At the LAK with a full core hole on r2SCAN geometries level, an O atom (neighbours Ga at 1.82 Å (which has 4 O), Ga at 1.89 Å (4 O), Ga at 2.12 Å (5 O); 2.59 Å from the defect) at an O vacancy (charge 0; the missing O was bonded to 3 Ga; nearest metals Ga at 1.4 Å, Ga at 1.7 Å, Ga at 2.1 Å, Ga at 3.1 Å and Ga at 3.6 Å) in amorphous oxide of In and Ga in the atomic ratio 1:5 (smeared by 1 eV, energy axis anchored to the peak position measured for ZnO) (remark: not checked against measurements; a learned potential made the glass) shows a peak cross-section of the O K-edge absorption (1st of 4 peaks) of 0.41 Mb, a peak cross-section of the O K-edge absorption (2nd of 4 peaks) of 1.12 Mb, a peak cross-section of the O K-edge absorption (3rd of 4 peaks) of 0.68 Mb and a peak cross-section of the O K-edge absorption (4th of 4 peaks) of 0.59 Mb. At the LAK with a full core hole on r2SCAN geometries level, an O atom (neighbours Ga at 1.85 Å (which has 4 O), Ga at 1.89 Å (4 O), Zn at 2.03 Å (4 O); 2.53 Å from the defect) at an O vacancy (charge +2; the missing O was bonded to 1 In, 1 Ga and 1 Zn; nearest metals Zn at 2.4 Å, In at 2.5 Å, Ga at 2.7 Å, Zn at 3.0 Å and In at 3.2 Å) in low-density a-InGaZnO₄ (ρ = 5.53 g/cm³) (smeared by 1 eV, energy axis anchored to the peak position measured for ZnO) (remark: not checked against measurements; a learned potential made the glass) shows a peak cross-section of the O K-edge absorption (the only peak) of 1.52 Mb.